Simulation summary

Cu2InGaSe2S2 (space group Fmm2); HSE06; hole conductivity effective mass (directional harmonic mean) 0.335 m0; E_mix (ref. Cu2InGaS4 and Cu2InGaSe4, both I-42m) 7.796 meV/atom
tetragonal Cr1 Mn2 Ni1 (space group P4/mmm), +1.5% strain along [100], no Poisson relaxation; r2SCAN (remark: doubtful); D(E) averaged from about 0.2 eV below to about 0.2 eV above EF 0.521 states/eV per atom; average Fermi velocity 3.726 10⁵ m/s; spin polarization P close to the Fermi level -18.18 %; maximum site-projected spin moment 3.802 μ_B; E_strain 1.530 meV/atom; uniaxial normal stress (compression negative) 2.353 GPa
Ag3NbS2Te2 (space group C2); HSE06; calculated lowest direct band-gap energy E_dir 1.192 eV; hole conductivity effective mass (directional harmonic mean) 0.722 m0
rhombohedral Cr2 O6 Sb1 Sc1 (space group R3); PBEsol (remark: not the ground state; without LO-TO splitting); highest Γ-point phonon frequency 622 1/cm
tetragonal F1 H2 Na2 Rb1 (space group I4/mmm); HSE06; conduction-band effective mass 0.96 m0
hexagonal Ba3 Ca1 (space group P-6m2); r2SCAN; D(E) averaged from about 0.2 eV below to about 0.2 eV above EF 1.485 states/eV per atom; Drude plasma energy ħω_p averaged over directions 1.914 eV; bare in-plane plasma frequency ωp,ab 1.893 eV; c-axis Drude plasma frequency 1.955 eV; orientation-averaged ρλ product 34.90 10⁻¹⁶ Ω m²; resistivity–mean free path product in the basal plane 36.83 10⁻¹⁶ Ω m²
rhombohedral Mn (manganese) (space group R-3m), at 5 GPa; PBEsol; D(E) averaged from about 0.2 eV below to about 0.2 eV above EF 1.358 states/eV per atom; average Fermi velocity 3.005 10⁵ m/s
monoclinic Pb2 Se4 Sn1 Zn1 (space group P2/m), with the lattice vectors of Pb2CdSnSe4; HISS; calculated VBM–CBM gap 0.0 eV
orthorhombic Mn1 Nb2 Zr1 (space group Immm); MACE-MPA-0 (machine-learned potential); G_Hill 44.47 GPa; Young's modulus (Voigt–Reuss–Hill average) 121.0 GPa; VRH Poisson's ratio 0.361; aggregate compressional wave velocity VP 5.052 km/s; transverse sound velocity vt of the polycrystalline aggregate 2.358 km/s; θD from elastic constants 306.0 K
monoclinic Al2 Au2 S1 Se3 (space group Pm); r²SCAN+D3(BJ); average volume per atom 25 Å^3/atom
KPbTlBr6 (space group P312); r2SCAN; theoretical density 4.491 g/cm3; average distance from each atom to its closest neighbor 2.868 Å; unit-cell edge length a 7.530 Å; c lattice constant 7.004 Å; mean K-site bond distance (CN = 6) 3.322 Å
orthorhombic C1 Si3 (space group Imm2), with the lattice vectors of Ge3C; PBEsol; D(E) averaged from about 0.2 eV below to about 0.2 eV above EF 0.211 states/eV per atom